We ran transition-state theory on optB88-vdW//r2SCAN+rVV10 on the reaction OH* + Hthd → thd* + H2O (Hthd = 2,2,6,6-tetramethyl-3,5-heptanedione (enol)) on amorphous SiO2 with 4.1 OH per nm² (1.45 nm² cell, gas at 10 Pa) (remark: r2SCAN+rVV10 missed its lab check on sticking probabilities; one patch of a glass that a learned potential made; the slab has a lower form) and found that its log10 of net reaction events per site per second at 150 °C, disregarding competing reactions is -2.2, its log10 of net reaction events per site per second at 250 °C, disregarding competing reactions is -0.3, its log10 of net reaction events per site per second at 350 °C, disregarding competing reactions is -0.6 and its log10 of net reaction events per site per second at 450 °C, disregarding competing reactions is -0.8.